{"formula": "monoclinic CsBeH3", "sg": "C2/m, monoclinic", "xc": "DFT-r2SCAN", "nearest-neighbour Be–H distance [Å]": 1.42, "nearest-neighbour Cs–H distance [Å]": 3.02}
{"formula": "HfSn(PO4)2", "sg": "C2/m", "xc": "DFT-r2SCAN", "nearest-neighbour P–O distance [Å]": 1.50, "nearest-neighbour Hf–O distance [Å]": 2.02, "nearest-neighbour Sn–O distance [Å]": 2.46}
{"formula": "orthorhombic Y2P", "sg": "Pnma, orthorhombic", "xc": "DFT-r2SCAN", "nearest-neighbour Y–P distance [Å]": 2.79}
{"formula": "orthorhombic Ni4Cu3Sn", "sg": "Pmma, orthorhombic", "xc": "DFT-r2SCAN", "nearest-neighbour Ni–Cu distance [Å]": 2.46, "nearest-neighbour Ni–Sn distance [Å]": 2.57}
{"formula": "monoclinic La2Si3O9", "sg": "C2/m, monoclinic", "xc": "DFT-r2SCAN", "nearest-neighbour Si–O distance [Å]": 1.59, "nearest-neighbour La–O distance [Å]": 2.38}
{"formula": "tetragonal Rb2CuCdF6", "sg": "P4/mmm, tetragonal", "xc": "DFT-r2SCAN", "nearest-neighbour Cu–F distance [Å]": 1.95, "nearest-neighbour Cd–F distance [Å]": 2.21, "nearest-neighbour Rb–F distance [Å]": 2.94}
{"formula": "orthorhombic YHf3Ir2", "sg": "Pmc21, orthorhombic", "xc": "DFT-r2SCAN", "nearest-neighbour Hf–Ir distance [Å]": 2.63, "nearest-neighbour Y–Ir distance [Å]": 2.79}
{"formula": "cubic KNpF6", "sg": "Fm-3m, cubic", "xc": "DFT-r2SCAN", "nearest-neighbour Np–F distance [Å]": 2.07, "nearest-neighbour K–F distance [Å]": 2.64}
{"formula": "tetragonal Np2Rh2In", "sg": "P4/mbm, tetragonal", "xc": "DFT-r2SCAN", "nearest-neighbour Np–Rh distance [Å]": 2.81, "nearest-neighbour Rh–In distance [Å]": 2.92}
{"formula": "rhombohedral Mo7Mn", "sg": "R-3m, rhombohedral", "xc": "DFT-r2SCAN", "minimum Mn–Mn interatomic distance [Å]": 2.67, "minimum Mo–Mo interatomic distance [Å]": 2.67}
{"formula": "triclinic C11H18N4O5SZn", "sg": "P-1, triclinic", "xc": "r2SCAN+rVV10", "nearest-neighbour H–O distance [Å]": 0.98, "nearest-neighbour N–H distance [Å]": 1.03, "nearest-neighbour H–C distance [Å]": 1.09, "nearest-neighbour N–C distance [Å]": 1.34, "minimum C–C interatomic distance [Å]": 1.40, "nearest-neighbour O–S distance [Å]": 1.45}
{"formula": "rhombohedral Rb3TaPoSe3", "sg": "R3m, rhombohedral", "xc": "r2SCAN+rVV10", "nearest-neighbour Ta–Se distance [Å]": 2.39, "nearest-neighbour Ta–Po distance [Å]": 2.76, "nearest-neighbour Rb–Se distance [Å]": 3.46}
{"formula": "tetragonal Nb2RhSi2", "sg": "P4/mbm, tetragonal", "xc": "DFT-r2SCAN", "minimum Si–Si interatomic distance [Å]": 2.36, "nearest-neighbour Rh–Si distance [Å]": 2.45, "nearest-neighbour Nb–Si distance [Å]": 2.57}
{"formula": "Cs(O2)4", "sg": "Immm", "xc": "r2SCAN+rVV10", "minimum O–O interatomic distance [Å]": 1.22, "nearest-neighbour Cs–O distance [Å]": 3.29}
{"formula": "rhombohedral LaZr4S8", "sg": "R-3m, rhombohedral", "xc": "DFT-r2SCAN", "nearest-neighbour Zr–S distance [Å]": 2.57, "nearest-neighbour La–S distance [Å]": 2.85}
{"formula": "orthorhombic Ti3GeC", "sg": "Pnma, orthorhombic", "xc": "DFT-r2SCAN", "nearest-neighbour Ti–C distance [Å]": 2.07, "nearest-neighbour Ti–Ge distance [Å]": 2.64}
{"formula": "tetragonal CaY2Au3", "sg": "P4/mmm, tetragonal", "xc": "DFT-r2SCAN", "nearest-neighbour Y–Au distance [Å]": 3.02, "nearest-neighbour Ca–Au distance [Å]": 3.21}
{"formula": "monoclinic Cs2YCuI6", "sg": "C2/m, monoclinic", "xc": "r2SCAN+rVV10", "nearest-neighbour Cu–I distance [Å]": 2.57, "nearest-neighbour Y–I distance [Å]": 3.00, "nearest-neighbour Cs–I distance [Å]": 3.88}
{"formula": "rhombohedral RhTe6Cl3", "sg": "R-3c, rhombohedral", "xc": "r2SCAN+rVV10", "nearest-neighbour Rh–Te distance [Å]": 2.67, "nearest-neighbour Te–Cl distance [Å]": 2.81}
{"formula": "orthorhombic Sc2CuSi3", "sg": "Fmmm, orthorhombic", "xc": "DFT-r2SCAN", "nearest-neighbour Cu–Si distance [Å]": 2.20, "nearest-neighbour Sc–Si distance [Å]": 2.91}
{"formula": "monoclinic Dy2Mo3O10(SeO3)2·H2O", "sg": "P21/m, monoclinic", "xc": "DFT-r2SCAN", "nearest-neighbour H–O distance [Å]": 0.98, "nearest-neighbour Se–O distance [Å]": 1.68, "nearest-neighbour Mo–O distance [Å]": 1.73, "nearest-neighbour Dy–O distance [Å]": 2.16}
{"formula": "monoclinic Ag4In5", "sg": "C2/m, monoclinic", "xc": "DFT-r2SCAN", "nearest-neighbour Ag–In distance [Å]": 2.83, "minimum Ag–Ag interatomic distance [Å]": 2.86}
{"formula": "tetragonal W4Cr", "sg": "I4/m, tetragonal", "xc": "DFT-r2SCAN", "nearest-neighbour W–Cr distance [Å]": 2.67}
{"formula": "tetragonal Fe2CoRh9", "sg": "P4/mmm, tetragonal", "xc": "DFT-r2SCAN", "nearest-neighbour Co–Rh distance [Å]": 2.65, "minimum Rh–Rh interatomic distance [Å]": 2.65, "nearest-neighbour Fe–Rh distance [Å]": 2.67}